Simulation summary

formula, space group, functional, elastic Debye temperature [K]
BaCuGa₂, Cmcm, r²SCAN, 244.8